Q: What does HSE06-D3(BJ)//r²SCAN+rVV10 give for the reaction O-Al(iBu)2* + NH3 → O-Al(iBu)(NH2)* + isobutane (co-reactant's ligand exchange; following O-H* + Al(iBu)3 → O-Al(iBu)2* + isobutane; the grafted Al is bonded to one O and one OH of the surface) on hydroxylated α-cristobalite SiO2(101) (single silanols, 4.9 OH/nm²) (1.63 nm² cell) (remark: r2SCAN+rVV10 missed its lab check on barriers; a barrierless path may exist)?
A: The energy barrier relative to the adsorbed reactants is 0.98 eV, the transition-state energy relative to the separated reactants is -0.21 eV and the reverse activation energy relative to the adsorbed products is 0.55 eV.